First-principles data

compound, space group, method, result
Al₂B₃As₃Sb₂, "Imm2, no. 44", PET-OMat-S (machine-learned potential), isotropic shear modulus μ (Hill approximation) 39.19 GPa; isotropic Young's modulus in the Voigt–Reuss–Hill (VRH) scheme 101.3 GPa; Voigt-Reuss-Hill Poisson ratio ν_VRH 0.293; empirically predicted hardness H_V 5.918 GPa; longitudinal wave velocity of the polycrystalline aggregate 5.329 km/s; polycrystalline transverse sound velocity 2.884 km/s
SnPb₂Se₃, "P3̄m1, no. 164", MACE-MPA-0 (machine-learned potential), isotropic shear modulus μ (Hill approximation) 21.02 GPa; isotropic Young's modulus in the Voigt–Reuss–Hill (VRH) scheme 54.48 GPa; single-crystal elastic constant C11 71.82 GPa; single-crystal elastic constant C12 26.43 GPa; single-crystal elastic constant C13 36.01 GPa; single-crystal elastic constant C33 60.08 GPa